First-principles data

Task: estimate the DFT-LDA result for cubic BaSrY4O8 (F-43m).
Answer: atomic volume 16.3 Å³ per atom

Q: What does r2SCAN+rVV10 give for orthorhombic TiCu5 (Cmmm)?
A: The atomic volume is 12.2 Å³ per atom.

Task: estimate the DFT (PBEsol) result for orthorhombic KBaRu2O6 (Pmmm) (fixed KBaTi2O6 cell) (remark: doubtful).
Answer: nearest-neighbor distance averaged over all atoms 2.125 angstrom

Q: What does DFT (PBEsol) give for Ca2MgO3 (P-3m1) (remark: without LO-TO splitting)?
A: The ω_max(Γ) is 555 cm-1.